{"formula": "HfO₂", "sg": "Pca2₁", "case": "Y substitutional on Hf neighboring a Ta substitutional on Hf, charge +1, spin 1/2, about C1 symmetry, nucleus: O with 3 Hf at 2.05 to 2.28 Å, 2.38 Å from the atom with the most spin", "xc": "HSE06", "remark": "the electron may be partly the host's own", "p-projected spin magnetization within the atom's PAW sphere [electrons]": 0.225}
{"formula": "beta-Ga₂O₃", "case": "Fe substitutional on Ga neighboring a Be substitutional on Ga, charge -1, spin 5/2, on the Ga site with 4 O at a mean 1.84 Å and the Ga site with 6 O at a mean 2.00 Å, about C1 symmetry, nucleus: O with 3 Ga at 1.87 to 2.08 Å and 1 Fe at 2.13 Å, 2.13 Å from the atom with the most spin", "xc": "HSE06", "p-projected spin magnetization within the atom's PAW sphere [electrons]": 0.052}